Q: What does HSE06 give for an adatom of Os on free-standing monolayer 2H-MoTe2 (remark: the same atoms are lower as another defect; such sites, shapes and spins missed their lab check)?
A: The height of the Os atom above the outermost atomic plane (q = 0) is 1.07 Å, the Bader charge of the Os atom in charge state 0 is -0.32 e, the total spin moment, charge state -1 is 1 Bohr magnetons, the d(Os–Te) to the nearest neighbour at q = -1 is 2.46 Å, the height of the Os atom above the outermost atomic plane (q = -1) is 1.07 Å and the Bader charge of the Os atom in charge state -1 is -0.45 e.